- an extra Mn atom in amorphous SiO2, charge 0, mean over cells: PBEsol on r²SCAN geometries (remark: not checked against measurements; a learned potential made the glass) migration barrier over 10 Å from the lowest-energy site 1.84 eV
- the reaction CH3N(CH)CH2* + O* → CH3N(CH)CH* + OH* on Mo(110): harmonic transition-state theory on rev-vdW-DF2 (remark: this method missed its lab check on barriers) log10 of the forward reaction rate per site in s⁻¹ at unit coverages and 200 °C -0.9, log10 of the forward reaction rate per site in s⁻¹ at unit coverages and 300 °C 1.5, log10 of the forward reaction rate per site in s⁻¹ at unit coverages and 400 °C 3.2, log10 of the reverse rate coefficient in s⁻¹ per surface site at 300 °C, for unit coverages of the reacting species 8.0
- amorphous SiO2 with a methylated surface, used as a model of SiOCH, having 2.8 Si-CH3 and 1.4 OH per square nanometer, reaction O-H* + SiMe2(tBu)(NMe2) → O-SiMe2(tBu)* + HNMe2 (SiMe2(tBu)(NMe2) = (tert-butyl)(dimethylamino)dimethylsilane), surface cell area 1.45 nm²: r²SCAN+rVV10 (remark: one patch of a glass that a learned potential made; the slab may have a lower form) H–N separation at the saddle point for the bond that forms 1.03 Å, Si–O separation at the saddle point for the bond that forms 2.34 Å, O–H separation at the saddle point for the bond that breaks 1.77 Å, Si–N separation at the saddle point for the bond that breaks 1.92 Å, lower bound on the magnitude of the imaginary vibrational frequency at the transition state 82 cm^-1, ZPE(TS) − ZPE(separated reactants) 0.16 eV
- InGaZnO4 quenched into the amorphous state at 270 K ps⁻¹, O atom (bonded to 1 In, 1 Ga and 1 Zn; 3.64 Å from the defect) at an O vacancy (charge 0; the missing O was bonded to 2 In and 1 Zn; nearest metals Zn at 1.7 Å, In at 1.9 Å, In at 2.4 Å, Zn at 2.9 Å and Zn at 3.1 Å): DFT-r2SCAN (remark: not checked against measurements; a learned potential made the glass; with the core hole its sign may differ) initial-state contribution to the O 1s binding energy shift from the average over O atoms in the defect-free film -0.49 eV, initial-state O 1s core-level binding energy shift relative to the same atom in the defect-free structure -0.18 eV